optB86b-vdW predicts that rhombohedral Cd5SeTe4 (R-3m) (remark: doubtful: it includes the strain energy of another functional's geometry) has a formation energy of -0.3 eV per atom.

PBEsol predicts that Ru2ZnAl3 (Cmmm) has a formation energy of -0.5 eV per atom.